First-principles data

W3Ta2MoAl2 in Pm was studied in PBEsol, where its incompressibility equals 237 GPa.
ZrTi3Fe4H4 in Fmm2 was studied in r2SCAN (remark: doubtful: the cells may be in different spin or electronic states, so their differences needn't come from the stated change), where its incompressibility equals 187 GPa.
Within SevenNet-0+D3(BJ) (machine-learned potential), Zn4CdS4Se in I-4 is found to have an incompressibility of 70 GPa.
InAlGaAs2Sb in P1 was studied in PBEsol (remark: doubtful: it relaxed to a cell whose proportions differ from the given one's by over 8%), where its incompressibility equals 59 GPa.
MnCo3Al2 in P4/mmm was studied in r2SCAN, where its incompressibility equals 177 GPa.
Ta3NbW5 in Imm2 was studied in PET-OMat-S (machine-learned potential), where its incompressibility equals 238 GPa.
Within EAM (force field), Ta2Pt in I4/mcm is found to have an incompressibility of 195 GPa.
Co2PdNi4 in R3m was studied in EAM (force field), where its incompressibility equals 170 GPa.
CaAgCu2Ni2 in Imm2 was studied in HSE06, where its incompressibility equals 99 GPa.
Within SevenNet-l3i5 (machine-learned potential), Ta3Nb2VAs3P3 in C2 is found to have an incompressibility of 172 GPa.
Within r2SCAN, Co2Al3 in I4/mmm is found to have an incompressibility of 161 GPa.
Within SevenNet-l3i5 (machine-learned potential), Y3CBi in P63/mmc is found to have an incompressibility of 60 GPa.
Within r2SCAN, Mn3Al3Si2Ge in Fmm2 is found to have an incompressibility of 181 GPa.
MnPt4Fe2Co3 in P2/m was studied in PET-OMat-S (machine-learned potential), where its incompressibility equals 135 GPa.
Zr4GaSi in P4/mcc was studied in SevenNet-0 (machine-learned potential), where its incompressibility equals 109 GPa.
Ba2AgSi in R3m was studied in MACE-MPA-0 (machine-learned potential), where its incompressibility equals 20 GPa.
K2PbSn2Se4 in C2/m was studied in MACE-MPA-0+D3(BJ) (machine-learned potential), where its incompressibility equals 23 GPa.
Within PBEsol, Zr3PtRhPdAlIn2 in Pm is found to have an incompressibility of 148 GPa.
CsCrSe2 in R-3m was studied in PBEsol, where its incompressibility equals 49 GPa.
Bi3Te2Se2 in C2/m was studied in LDA, where its incompressibility equals 35 GPa.
Within PET-OMAD-S (machine-learned potential), Pt2AuCuPd4 in I4/mmm is found to have an incompressibility of 209 GPa.
Within PET-OMAD-S (machine-learned potential), In2Ga6As2Bi3Sb3 in C2 is found to have an incompressibility of 46 GPa.
PtAl4Ge in P4/mmm was studied in PET-MAD-S 1.6 (machine-learned potential), where its incompressibility equals 97 GPa.
Within SevenNet-0 (machine-learned potential), La3UAs4 in Pm-3m is found to have an incompressibility of 64 GPa.